Crystal; Case; Functional; Remark; Result
O(2×2)/Ru(0001) surface with hcp-site O at 1/4 ML coverage; "Cl atom (in Cl3Ti; bonded to Ti) of the adsorbed product of the step TiCl4 → TiCl3* + Cl*, adsorbate coverage of 0.99 per nm²"; r2SCAN ΔSCF on r2SCAN+rVV10 geometries; "its lab check passed, but had no case like this; the product may have lower forms"; core-level Cl 2p3/2 binding energy (from the Fermi level, calibrated to one measured line) 198.10 eV
InGaZnO4 in the amorphous state; "Zn atom (bonded to 4 O; 2.51 Å from the defect) at interstitial H (charge -1; as a hydroxyl; nearest metals Zn at 2.4 Å, Zn at 2.5 Å, In at 2.6 Å, Zn at 3.0 Å and Ga at 3.4 Å)"; LAK on r2SCAN geometries; "such values missed their lab check; a learned potential made the glass; metals trap two of the electrons, and in HSE06 such forms are almost never as stable as charge +1"; quadrupole coupling C_Q of ⁶⁷Zn 32.3 MHz